Computed values

harmonic transition-state theory on r2SCAN+rVV10//rev-vdW-DF2 gives the reaction Ru(tmm)(CO)3* + O* → Ru(CO)3* + CH2C(CH2)CH2O* on Ru(10-11) (tmm: trimethylenemethane) (remark: the same calculation in rev-vdW-DF2 missed its lab check on barriers; only an estimate, as no saddle converged) a log10 of the forward rate coefficient in s⁻¹ per surface site at 200 °C, for unit coverages of the reactants of -5.6, a log10 of the forward rate coefficient in s⁻¹ per surface site at 300 °C, for unit coverages of the reactants of -2.4 and a log10 of the forward rate coefficient in s⁻¹ per surface site at 400 °C, for unit coverages of the reactants of -0.1.
harmonic transition-state theory on r2SCAN+rVV10//rev-vdW-DF2 predicts that the elementary step CH3O* + * → CH3* + O* on Ir(100) (remark: the same calculation in rev-vdW-DF2 missed its lab check on barriers) has a log10 kf(200 °C) in s⁻¹ of -4.8, a log10 kf(300 °C) in s⁻¹ of -1.6, a log10 kf(400 °C) in s⁻¹ of 0.6 and a log₁₀(k_−1/s⁻¹), reverse step, per site with θ = 1 for each reacting adsorbate, T = 300 °C of -4.8.
harmonic transition-state theory on RPBE//rev-vdW-DF2 gives Al(CH3)Cl(ads) → Al(CH3)(ads) + Cl(ads) on Al/Cu-terminated θ-CuAl2(101) a log10 kf(200 °C) in s⁻¹ of 9.0, a log10 kf(300 °C) in s⁻¹ of 9.5, a log10 kf(400 °C) in s⁻¹ of 9.8 and a log₁₀(k_−1/s⁻¹), reverse step, per site with θ = 1 for each reacting adsorbate, T = 300 °C of 8.7.
harmonic transition-state theory on rev-vdW-DF2 predicts that the reaction CO* → C* + O* on Rh(211) precovered with 5.6 C per nm² (1.07 nm² cell) (remark: this method missed its lab check on clean surfaces' barriers; the surface itself rearranges; the layer has a lower arrangement that the search missed; the layer rearranges into a lower form than its reference) has a log10 kf(200 °C) in s⁻¹ of -16.3, a log10 kf(300 °C) in s⁻¹ of -11.4, a log10 kf(400 °C) in s⁻¹ of -7.9 and a log₁₀(k_−1/s⁻¹), reverse step, per site with θ = 1 for each reacting adsorbate, T = 300 °C of 0.2.